Calculated properties

r2SCAN+rVV10 run on C6H7NO3S in Pca21 finished: S quadrupolar coupling constant C_Q (absolute value) = 2.82 MHz, highest pure quadrupole resonance frequency of sulfur = 1.49 MHz
r2SCAN run on tetragonal HfTi2PdN in P4/mmm, tetragonal finished: Ti quadrupolar coupling constant C_Q (absolute value) = 52.1 MHz, highest pure quadrupole resonance frequency of titanium = 11.2 MHz, EFG V_zz (N) = 0.31 ×10²¹ V/m², N-site field-gradient asymmetry parameter = 0.00, N quadrupolar coupling constant C_Q (absolute value) = 0.152 MHz, highest pure quadrupole resonance frequency of nitrogen = 0.114 MHz
r2SCAN+rVV10 run on monoclinic PdBrCl in P21/c, monoclinic finished: Cl quadrupolar coupling constant C_Q (absolute value) = 37.5 MHz, highest pure quadrupole resonance frequency of chlorine = 19.7 MHz
r2SCAN run on orthorhombic Hf6ZrAl in Amm2, orthorhombic finished: Al quadrupolar coupling constant C_Q (absolute value) = 2.65 MHz, highest pure quadrupole resonance frequency of aluminum = 0.790 MHz
r2SCAN run on orthorhombic NH4BePO4 in Pna21, orthorhombic finished: Be quadrupolar coupling constant C_Q (absolute value) = 0.146 MHz, highest pure quadrupole resonance frequency of beryllium = 0.074 MHz, EFG V_zz (P) = -0.77 ×10²¹ V/m², P-site field-gradient asymmetry parameter = 0.78
r2SCAN+rVV10 run on rhombohedral BaSrAuI in R3m, rhombohedral finished: Sr quadrupolar coupling constant C_Q (absolute value) = 7.94 MHz, highest pure quadrupole resonance frequency of strontium = 1.32 MHz, EFG V_zz (I) = 4.22 ×10²¹ V/m², I-site field-gradient asymmetry parameter = 0.00, I quadrupolar coupling constant C_Q (absolute value) = 70.2 MHz, highest pure quadrupole resonance frequency of iodine = 21.0 MHz
r2SCAN+rVV10 run on monoclinic Na2Pa2HfSe6 in C2/m, monoclinic finished: Hf quadrupolar coupling constant C_Q (absolute value) = 427 MHz, highest pure quadrupole resonance frequency of hafnium = 86.0 MHz
r2SCAN+U run on tetragonal Mn4OF6 in P42/nmc, tetragonal finished: O quadrupolar coupling constant C_Q (absolute value) = 0.449 MHz, highest pure quadrupole resonance frequency of oxygen = 0.135 MHz
r2SCAN+rVV10 run on Rb2CuVTe4 in Fddd finished: Cu quadrupolar coupling constant C_Q (absolute value) = 3.74 MHz, highest pure quadrupole resonance frequency of copper = 1.94 MHz, EFG V_zz (V) = 0.65 ×10²¹ V/m², V-site field-gradient asymmetry parameter = 0.50, V quadrupolar coupling constant C_Q (absolute value) = 0.822 MHz, highest pure quadrupole resonance frequency of vanadium = 0.171 MHz
r2SCAN run on tetragonal LaMnRuGe2 in I-4m2, tetragonal finished: Mn quadrupolar coupling constant C_Q (absolute value) = 13.5 MHz, highest pure quadrupole resonance frequency of manganese = 4.05 MHz, EFG V_zz (Ru) = -1.36 ×10²¹ V/m², Ru-site field-gradient asymmetry parameter = 0.00, Ru quadrupolar coupling constant C_Q (absolute value) = 15.1 MHz, highest pure quadrupole resonance frequency of ruthenium = 4.54 MHz
r2SCAN run on hexagonal Zr4InAlN2 in P-6m2, hexagonal finished: Al quadrupolar coupling constant C_Q (absolute value) = 17.5 MHz, highest pure quadrupole resonance frequency of aluminum = 5.24 MHz, EFG V_zz (N) = -0.15 ×10²¹ V/m², N-site field-gradient asymmetry parameter = 0.00, N quadrupolar coupling constant C_Q (absolute value) = 0.076 MHz, highest pure quadrupole resonance frequency of nitrogen = 0.057 MHz
r2SCAN run on orthorhombic EuPdCd in Pnma, orthorhombic finished: Pd quadrupolar coupling constant C_Q (absolute value) = 117 MHz, highest pure quadrupole resonance frequency of palladium = 31.9 MHz, EFG V_zz (Cd) = -3.79 ×10²¹ V/m², Cd-site field-gradient asymmetry parameter = 0.05